Within PBEsol on HSE06 geometries, the hafnium–hafnium complex (Hf$_{\mathrm{Al}}$–Hf$_{\mathrm{Al}}$) in alpha-Al$_{2}$O$_{3}$ (R-3c) (charge +1, spin 1/2, about D3 symmetry, nucleus: Al with 6 O at 1.84 to 1.97 Å, 3.27 Å from the atom with the most spin, mean of 6 alike) is found to have a ²⁷Al C$_{Q}$ of 2.17 MHz and a spin density integrated over the atom's Voronoi cell of 0.000 electrons.
The calcium–boron complex (Ca$_{\mathrm{Al}}$–B$_{\mathrm{Al}}$) in wurtzite AlN (charge +1, spin 1, about C1 symmetry, nucleus: Al with 4 N at 1.83 to 1.91 Å, 1.91 Å from the atom with the most spin) was studied in DD-PBE0 on HSE06 geometries, where its ²⁷Al C$_{Q}$ equals 6.61 MHz and its spin density integrated over the atom's Voronoi cell equals -0.001 electrons.